MgTiB4 [P6/mmm] | DFT (LDA) (remark: without LO-TO splitting) | highest optical phonon frequency at Γ 907 cm-1
InGaAlP3 (indium gallium aluminum phosphide) [Cm, No. 8], (010) face, 8.0 Å slab | HSE06@PBE | theoretical minimum vertical band gap 2.321 eV
ordered Hf0.25Zr0.25Ti0.5O2 [P2, No. 3], neutral hafnium antisite on the titanium site (site 1 of 2), 24-atom cell, μi = μi(pure element) | MACE-MPA-0 (machine-learned potential) | formation enthalpy -1.1 eV
GaB2As3 [Cmc2_1, No. 36] | PBE+D4 | theoretical minimum vertical band gap 1.302 eV
rock salt YN(001) slab [Fm-3m, No. 225], 4.9 Å slab | DFT-PBEsol (remark: doubtful: it includes the strain energy of another functional's geometry) | E_surf 1.1 J m-2
ordered Al0.5Ga0.5N [P3m1, No. 156], lead dopant on a gallium site, 1 out of 9 | DFT-PBEsol | net spin magnetisation per cell 0.924 μ_B | max. atomic spin moment ms 0.164 μ_B
GaAlNP(11-20) slab [R3m, No. 160], 7.1 Å slab | MS2 | ionization potential (IP) 5.7 eV
1T-HfSe2, 2D sheet, thickness 1 layer | rSCAN | ionization potential (IP) 5.8 eV